Ca$_{2}$VO$_{3}$ in C2/m by DFT-HSE06 -> formation enthalpy -2.80 eV/atom
InCrO$_{4}$ in Cmmm by r2SCAN+U -> formation enthalpy -1.68 eV/atom
thallium zinc phosphate (TlZnPO$_{4}$) in P2$_{1}$ by DFT-r2SCAN -> formation enthalpy -2.00 eV/atom
K$_{4}$ZrSe$_{4}$ in P4$_{2}$/nmc by r2SCAN+rVV10 -> formation enthalpy -1.50 eV/atom
Sr$_{2}$CaMoO$_{6}$ in P2$_{1}$/c by DFT-HSE06 -> formation enthalpy -2.71 eV/atom
BiInSe$_{3}$ in R3m by HSE06+D3 -> formation enthalpy -0.53 eV/atom
Co$_{28}$Al in I-43m by DFT-r2SCAN -> formation enthalpy 0.01 eV/atom
La$_{3}$Ge$_{2}$Si$_{2}$ in C2/m by DFT-r2SCAN -> formation enthalpy -0.86 eV/atom
TbP$_{3}$S$_{6}$ in P2$_{1}$/m by r2SCAN+rVV10 -> formation enthalpy -0.61 eV/atom
Ba$_{3}$La$_{8}$AuF$_{32}$ in P1 by PBE0 -> formation enthalpy -4.04 eV/atom
IrSbS in Pca2$_{1}$ by DFT-HSE06 -> formation enthalpy -0.67 eV/atom
VMo2O6 in P42/mnm by r2SCAN+U -> formation enthalpy -2.18 eV/atom
LiSbS2 in R-3 by r2SCAN+rVV10 -> formation enthalpy -0.78 eV/atom
LaIr2Ge2 in P4/nmm by DFT-r2SCAN -> formation enthalpy -0.87 eV/atom
Ge$_{7}$IrTe$_{16}$ in I-4 by r2SCAN+rVV10 -> formation enthalpy 0.02 eV/atom
calcium dodecaboride (CaB$_{12}$) in Fm-3m by r2SCAN+rVV10 -> formation enthalpy -0.15 eV/atom
NiVTe2 in Pmna by r2SCAN+rVV10 -> formation enthalpy -0.41 eV/atom
Nb4WSi3 in I4/mcm by DFT-r2SCAN -> formation enthalpy -0.63 eV/atom
Mn$_{7}$C$_{3}$ in Pnma by DFT-r2SCAN -> formation enthalpy 0.01 eV/atom [expt.: formation enthalpy -112.2 kJ/mol (298 K)]
triiron tetraselenide (Fe$_{3}$Se$_{4}$) in C2/m by DFT-r2SCAN -> formation enthalpy -0.33 eV/atom [expt.: formation enthalpy -50.7 kcal/mol (298 K)]
ThAs in Fm-3m by DFT-r2SCAN -> formation enthalpy -1.60 eV/atom
MgSc$_{2}$O$_{4}$ in Fd-3m by r2SCAN0 -> formation enthalpy -3.63 eV/atom
SrRhO3 in Pnma by DFT-r2SCAN -> formation enthalpy -1.83 eV/atom
GdZnSn$_{2}$ in P4/nmm by DFT-r2SCAN -> formation enthalpy -0.47 eV/atom